Computed values

compound & space group & case & theory & remark & formation enthalpy [eV] \\
\hline
TaW3S4Se4 & P3m1 & neutral O interstitial, 36-atom cell, from the pure elements & LDA & doubtful: it includes the strain energy of another functional's geometry & -1.45 \\
C$_{4}$NbSi$_{3}$ & P3m1 & neutral Si antisite on the Nb site (Si$_{Nb}$), 32-atom cell, μ$_{i}$ = μ$_{i}$(pure element) & SevenNet-l3i5 (machine-learned potential) & - & -0.79 \\
Cd$_{2}$SSe & P$\bar{4}$m2 & neutral S antisite on the Se site (S$_{Se}$), 32-atom cell, μ$_{i}$ = μ$_{i}$(pure element) & r2SCAN & - & -0.13 \\
MoSeTe$_{3}$W & P3m1 & neutral Mo vacancy (V$_{Mo}$), 24-atom cell, μ$_{i}$ = μ$_{i}$(pure element) & rev-vdW-DF2 & - & 3.62 \\
Al$_{8}$TaTi$_{3}$ & Imm2 & neutral Al vacancy (V$_{Al}$) (site 4 of 8), 24-atom cell, μ$_{i}$ = μ$_{i}$(pure element) & PBEsol & - & 2.37 \\
Al3As2Sb & P3m1 & neutral Al vacancy (site 3 of 6), 48-atom cell, from the pure elements & PBE+D3(BJ) & doubtful: it includes the strain energy of another functional's geometry & 2.99 \\
wurtzite AlAs & P63mc & neutral Al vacancy, 72-atom cell, Al-rich & r²SCAN+D3(BJ)-ATM & doubtful: it includes the strain energy of another functional's geometry & 4.57 \\
GeO$_{8}$SiZn$_{4}$ & I$\bar{4}$ & neutral Zn self-interstitial (Zn$_{i}$), 28-atom cell, μ$_{i}$ = μ$_{i}$(pure element) & PET-OMAD-S (machine-learned potential) & - & 3.29 \\
PtSiTi & F$\bar{4}$3m & neutral Li interstitial defect (Li$_{i}$), 24-atom cell, μ$_{i}$ = μ$_{i}$(pure element) & PET-OMat-S (machine-learned potential) & - & -0.27 \\
WC-type NNb & - & neutral N vacancy (V$_{N}$), 36-atom supercell, N-rich conditions & MACE-MPA-0 (machine-learned potential) & - & 3.33 \\
MoN$_{2}$Ti & P6$_{3}$/mmc & neutral Ti antisite on the Mo site (Ti$_{Mo}$), 32-atom cell, μ$_{i}$ = μ$_{i}$(pure element) & LDA & doubtful: it includes the strain energy of another functional's geometry & -1.98 \\
AlGaH$_{6}$ & Imma & neutral H vacancy (V$_{H}$) (next to 1 Al and 1 Ga), 32-atom cell, μ$_{i}$ = μ$_{i}$(pure element) & PBE & - & 0.76 \\
CGe$_{5}$Si$_{4}$Sn$_{2}$ & P1 & neutral Sn self-interstitial (Sn$_{i}$), 24-atom cell, μ$_{i}$ = μ$_{i}$(pure element) & r2SCAN & - & 3.01 \\
WMoSe2Te2 & P3m1 & neutral Te-on-Se antisite (next to 3 Mo), 24-atom cell, from the pure elements & LDA & doubtful: it includes the strain energy of another functional's geometry & 0.58 \\
SSe$_{3}$W$_{2}$ & P$\bar{3}$m1 & neutral W vacancy (V$_{W}$) (next to 6 Se), 36-atom cell, μ$_{i}$ = μ$_{i}$(pure element) & LDA & doubtful: it includes the strain energy of another functional's geometry & 4.92 \\
In$_{3}$O$_{6}$Sc & R3 & neutral In self-interstitial (In$_{i}$), 30-atom cell, μ$_{i}$ = μ$_{i}$(pure element) & LDA & doubtful: it includes the strain energy of another functional's geometry & 2.92 \\